Computed values

| crystal | case | theory | remark | result |
|---|---|---|---|---|
| clean Mo(110) | reaction Mo(cht)(CO)3 → Mo(cht)(CO)2* + CO* (Mo(cht)(CO)3 = tricarbonyl(cycloheptatriene)molybdenum), surface cell area 1.12 nm² | r2SCAN+rVV10 | not checked against measurements | annealed-surface reaction energy, separated reactants to adsorbed products -6.26 eV |
| the reaction CH2CNC* + O* → CHCNC* + OH* on Ru(10-15) | - | optB88-vdW//rev-vdW-DF2 | not checked against measurements | surface reaction energy ΔE, each adsorbate in its own cell 0.42 eV |